Calculations on a B atom occupying a Ga lattice site neighboring a Zn atom occupying a Ga lattice site (B_{Ga}–Zn_{Ga}) in wurtzite gallium(III) nitride in P63mc (charge 0, spin 1/2, about C1 symmetry, nucleus: Ga with 4 N at 1.89 to 1.95 Å, 1.94 Å from the atom with the most spin) with PBEsol on HSE06 geometries yield a quadrupole coupling eQVzz/h of ⁶⁹Ga of -17.4 MHz and a net spin on the atom (in its Voronoi cell) of -0.001 electrons.